Calculated properties

Within rev-vdW-DF2//r²SCAN+rVV10, the etch step (*NH)(*O)2SiF + HF(g) + H2O(g) → (*NH)(*O)SiF2 + *OH + H2O(g) (HF breaking the Si-O back bond, with H2O as the proton's relay; NH in place of one of the site's O neighbours) on hydroxylated α-cristobalite SiO2(101) (4.9 OH/nm², single silanols) (cell area 1.63 nm²) (remark: not checked against measurements) is found to have a total adsorption energy of the two co-adsorbed reactants (negative for exothermic adsorption) of -1.19 eV, a ΣE(isolated products) − ΣE(isolated reactants) of 0.25 eV, a ΔE on going from isolated reactants to isolated products at the preferred site among those tested of -0.33 eV and a ΔE (separated reactants → adsorbed products) of -0.42 eV.
The etch step (*N)2(*NH)SiF + H2O(g) + H2O(g) → (*N)2SiF(OH)···*NH2 + H2O(g) (H2O adding across the Si-N back bond (to *NH), with a second H2O as the proton's relay) on β-Si3N4(0001) terminated with 6.0 NH2/nm² and 6.0 NH/nm² (1.50 nm² supercell) was studied in ωB97M-V//r²SCAN+rVV10 (remark: not checked against measurements), where its total adsorption energy of both molecules before reaction, negative if bound equals -0.90 eV, its energy change of reaction, separated reactants to products after desorption equals 0.64 eV, its ΔE_rxn (separated reactants → adsorbed products, before desorption) equals 0.27 eV and its product desorption energy equals 0.37 eV.